Calculated properties

## decomposition of surface-bound CH₂CH(CH)O to surface-bound CH₂CH(C)O and hydrogen adatom on Mo(111)
RPBE//rev-vdW-DF2 results
remark: not checked against measurements
ΔE_rxn (species adsorbed separately): -0.61 eV

## CH₃CH* → CH₃* + CH* on Ru(0001)
r2SCAN+rVV10//rev-vdW-DF2 results
remark: not checked against measurements
ΔE_rxn (species adsorbed separately): -0.62 eV